1. ZrNbSe4 (P2/m): r²SCAN+rVV10 mass per unit volume 5.84 g cm⁻³, energy above the convex hull of competing phases 59 meV atom⁻¹, cohesion energy 5.14 eV atom⁻¹, DOS at the Fermi level 0.41 per eV per atom
2. (411) Ti4As3 surface (I-43d): DFT-PBEsol surface energy γ 1.60 J/m^2
3. rocksalt hafnium carbide, neutral missing carbon atom: DFT-r2SCAN M_tot(with vacancy) − M_tot(pristine) 0.00 μ_B
4. V6MnGe (Pm-3): DFT-r2SCAN mass per unit volume 6.87 g cm⁻³, energy above the convex hull of competing phases 28 meV atom⁻¹, cohesion energy 4.60 eV atom⁻¹, DOS at the Fermi level 0.77 per eV per atom
5. Nd8Cr7IrO24 (P-1): r²SCAN+U (remark: 4f moments left out) maximum local magnetic moment 2.39 μ_B, magnetic polarization J 0.07 T, FM stabilisation energy against the most favourable competing order -35 meV per magnetic atom
6. Ba2ZrTiO6 (Fm-3m): DFT-r2SCAN ΔH_f -3.50 eV atom⁻¹
7. In2SnBi2 (C2/m): r²SCAN+rVV10 ΔH_f 0.09 eV atom⁻¹
8. Sr8GaHf7N16 (C2/m), non-spin-polarized: r²SCANh ΔH_f -1.39 eV atom⁻¹
9. Sr4Ca11CrO16 (I4/mmm), (112) surface: DFT-r2SCAN ionization energy 2.48 eV
10. (130) SrYCuTe3 surface (Cmcm), slab: large: the study of adsorption in HSE06 (starting from r²SCAN's structures) HSE06 adsorption energy of CO -0.48 eV
11. (001) RbUO3Br surface (P21/m): r²SCAN+rVV10 semi-local DFT electron affinity (EA) 5.19 eV, IE (semilocal DFT) 7.31 eV
12. Hg3S2F2 (I213): DFT-HSE06 calculated VBM–CBM gap 3.25 eV